{"formula": "the second intermediate in the aqueous cleavage of the Ti-N bond of TiF3-NH2 (a cluster model of the oxidised surface of a nitride of Ti) by H2O2 (keeping its O-O bond)", "case": "3 further explicit waters, etchant at 1 mol/L, a path on which the metal first binds the new group; at this point: with the bond whole and a new group other than water on the metal", "xc": "ωB97M-V/SMD//B3LYP-D4", "Ti-N Wiberg bond order (bond to the leaving group)": 0.38, "IAO charge on the central Ti atom [e]": 1.56, "IAO charge on the leaving N [e]": -0.77}